First-principles data

When an interstitial sodium impurity in amorphous hydrogenated carbon (a-C:H, 36% H) (q = 0 e, averaged over the simulation cells) is calculated with r2SCAN (remark: the glass is a bond-switching model; charge or spin leaves the guest in some cells), the Bader charge of Na (at the start of migration) is 0.88 e, the net spin moment (at the start of migration) is 1 μB, the distance from Na to its nearest atom (at the start of migration) is 2.35 Å and the strain energy of the glass (at the start of migration) is 0.62 eV.

We ran r²SCAN (VASP) on an interstitial sodium atom at an extrinsic-type stacking fault lying in the (111) plane of Si (silicon) in Fd-3m, no. 227 (charge state +1) and found that its Bader charge of Na (on the lowest site in or beside the fault) is 0.8 e, its shortest Na-Si distance (on the lowest site in or beside the fault) is 2.628 Å, its Bader charge of Na (far from the fault) is 0.8 e and its shortest Na-Si distance (far from the fault) is 2.502 Å.

When sodium diffusion via vacancies in MoSi2 (molybdenum disilicide) in I4/mmm, no. 139 (on the Si sublattice, in a pair with one Si vacancy) is calculated with r2SCAN, the Bader charge of Na (in the lowest state) is 0.75 e, the magnetic moment of Na (in the lowest state) is 0.0 μB, the relaxation volume (in the lowest state) is 4.3 Å³, the shortest Na-Mo distance (in the lowest state) is 2.61 Å and the shortest Na-Si distance (in the lowest state) is 2.61 Å.

When Na occupying an interstitial site at the (11-20)-plane prismatic SF in ZnO (zinc(II) oxide) in P63mc, no. 186 (shift vector 1/2[1-101], supercell charge +1) is calculated with r2SCAN, the Bader charge of Na (on the lowest site in the fault) is 0.86 e, the distance from Na to its nearest atom (on the lowest site in the fault) is 2.297 Å, the Bader charge of Na (far from the fault) is 0.82 e and the distance from Na to its nearest atom (far from the fault) is 2.152 Å.

When one Na atom on suspended single-layer 1H-WSe2 with a pair of neighbouring V_Se in the upper face (relaxed adsorption geometry, approach from above) is calculated with r²SCAN+rVV10, the Bader charge of Na is 0.88 e, the Hirshfeld moment of Na is 0.01 μB, the net spin moment is 1 μB and the shortest Na-W distance is 3.26 Å.

When Na adatom on free-standing graphene with a divacancy having 4 edge C atoms substituted by O (at the relaxed adatom position) is calculated with r²SCAN+rVV10, the Bader charge of Na is 0.92 e and the shortest Na-O distance is 2.26 Å.

When an excess Na atom in non-crystalline Ru37Ta37N26 (relaxed from the largest voids, site-averaged) is calculated with r2SCAN (remark: a learned potential made the glass), the Bader charge of Na (at rest) is 0.80 e, the Bader volume of Na (at rest) is 6.8 Å³, the magnetic moment of Na (at rest) is 0.0 μB and the distance from Na to its nearest atom (at rest) is 2.25 Å.

When an excess Na atom in non-crystalline TiO2 (q = +1 e, averaged over the simulation cells) is calculated with r2SCAN (remark: a learned potential made the glass), the Bader charge of Na (at the start of migration) is 0.89 e, the net spin moment (at the start of migration) is 0 μB, the distance from Na to its nearest atom (at the start of migration) is 2.24 Å and the strain energy of the glass (at the start of migration) is 0.37 eV.

When an excess Na atom in non-crystalline MgSiO3 (defect charge +1, energetically preferred site of each cell, arithmetic mean over cells) is calculated with r2SCAN (remark: a learned potential made the glass), the Bader charge of Na is 0.90 e and the net spin moment is 0 μB.

When one Na atom on defect-free freestanding single-layer 1H-MoSe2 (at the relaxed adatom position) is calculated with r²SCAN+rVV10, the Bader charge of Na is 0.90 e and the shortest Na-Se distance is 2.86 Å.

We ran r2SCAN on the Na_Si defect in CoSi2 (cobalt disilicide) in Fm-3m, no. 225 and found that its Bader charge of Na is 0.73 e, its magnetic moment of Na is 0.0 μB, its relaxation volume is 8.3 Å³, its shortest Na-Co distance is 2.41 Å and its shortest Na-Si distance is 2.74 Å.

When Ta-site Na in amorphous Ta50N32O18 (sample mean, one value per site) is calculated with r2SCAN (remark: a learned potential made the glass), the Bader charge of Na is 0.80 e, the Bader volume of Na is 6.6 Å³, the magnetic moment of Na is 0.0 μB and the distance from Na to its nearest atom is 2.16 Å.

We ran r2SCAN on Ta-site Na in amorphous TaC (sample mean, one value per site) (remark: a learned potential made the glass) and found that its Bader charge of Na is 0.80 e, its Bader volume of Na is 7.0 Å³, its magnetic moment of Na is 0.0 μB and its distance from Na to its nearest atom is 2.35 Å.

When sodium interstitial at a coherent twin boundary (CTB) lying on (111) in GaSb (gallium antimonide) in F-43m, no. 216 (rotation-type twin, total supercell charge +1) is calculated with r2SCAN, the Bader charge of Na (on the lowest site in the fault) is 0.82 e, the distance from Na to its nearest atom (on the lowest site in the fault) is 2.894 Å, the Bader charge of Na (far from the fault) is 0.80 e and the distance from Na to its nearest atom (far from the fault) is 2.798 Å.

When an excess Na atom in non-crystalline MgAl2O4 (defect charge +1, energetically preferred site of each cell, arithmetic mean over cells) is calculated with r2SCAN (remark: a learned potential made the glass), the Bader charge of Na is 0.88 e and the net spin moment is 0 μB.

We ran r²SCAN+rVV10 on one Na atom on free-standing monolayer 1T-PtSe2 with two Se vacancies, one in each face and as close as they can be (where it lands) and found that its Bader charge of Na is 0.87 e, its Hirshfeld moment of Na is 0.01 μB, its net spin moment is 1 μB and its shortest Na-Pt distance is 3.02 Å.